Within HSE06, Sc7AlN8 (I4/mmm) is found to have a volume of 11.0 Å3/atom.
Co2Sn3Pb (Fmm2) (at 2 GPa) was studied in HISS+SOC, where its calculated energy gap equals 0.00 eV.